{"compound": "ZrOsIrAl", "space_group": "F-43m", "method": "MGGAC", "remark": "doubtful", "m_e* [m_0]": 0.46}
{"compound": "Ti3Pt4", "space_group": "I4/mmm", "method": "DFT (PBEsol)", "elastic constant C33 [GPa]": 317.7, "elastic constant C44 [GPa]": 87.71, "ν (Hill average)": 0.363}
{"compound": "TiWTaC3", "space_group": "P3m1", "method": "HISS", "atomic volume [Å^3/atom]": 10.3}
{"compound": "Sn2GeSi5", "space_group": "P-42m", "method": "DFT-LDA", "formation energy from the elements [eV/atom]": 0.12}